## LaZrZnCd intermetallic (space group I4/mmm)
r²SCAN results
electronic density of states near the Fermi level (within about 0.2 eV): 0.856 states/eV per atom

## Ca4HgO5 (space group I4/m)
MACE-MPA-0 (machine-learned potential) results
mean atomic volume: 14.3 Å^3/atom

## B$_{2}$NP (space group Pmn2$_{1}$), uniaxially strained by -2.25% along [010]
PET-OMat-S (machine-learned potential) results
mean atomic volume: 8.5 Å^3/atom

## PtMg2 (space group Fm-3m)
MS-PBEl results
mean atomic volume: 20.5 Å^3/atom